AlEt2Cl adsorbed on α-cristobalite SiO2(101) with 4.9 single silanols per nm², molecular adsorption, coverage 0.61 nm⁻² by r2SCAN+rVV10 -> deformation energy of the substrate 0.42 eV, E(adsorbate in adsorbed geometry) − E(relaxed free adsorbate) 0.34 eV, adsorbate-slab interaction energy, excluding deformation energies -2.32 eV, ΔEc,nl on adsorption (nonlocal dispersion term) -0.36 eV
AlEt3 adsorbed on amorphous HfO2 with 6.7 OH per nm², molecular adsorption, coverage 0.84 nm⁻² by r2SCAN+rVV10 (remark: one small patch, and a learned potential made the glass) -> deformation energy of the substrate 0.38 eV, E(adsorbate in adsorbed geometry) − E(relaxed free adsorbate) 0.49 eV, adsorbate-slab interaction energy, excluding deformation energies -2.87 eV, ΔEc,nl on adsorption (nonlocal dispersion term) -0.57 eV
propane adsorbed on hydroxylated α-Al2O3(0001), with 15.3 bridging OH per nm², molecular adsorption, coverage 0.73 nm⁻² by r2SCAN+rVV10 -> deformation energy of the substrate 0.00 eV, E(adsorbate in adsorbed geometry) − E(relaxed free adsorbate) 0.00 eV, adsorbate-slab interaction energy, excluding deformation energies -0.34 eV, ΔEc,nl on adsorption (nonlocal dispersion term) -0.21 eV
AsH3 adsorbed on Cl-terminated Si(100)-(2×1) with one Cl per dimer atom, molecular adsorption, coverage 0.85 nm⁻² by r2SCAN+rVV10 -> deformation energy of the substrate 0.00 eV, E(adsorbate in adsorbed geometry) − E(relaxed free adsorbate) 0.00 eV, adsorbate-slab interaction energy, excluding deformation energies -0.15 eV, ΔEc,nl on adsorption (nonlocal dispersion term) -0.10 eV, ΔZPVE upon adsorption 0.02 eV, highest adsorbate harmonic frequency 2212 cm^-1